Calculated properties

| compound | space group | theory | ΔE_f [eV per atom] |
|---|---|---|---|
| YAgSn | P63mc | r2SCAN | -0.67 |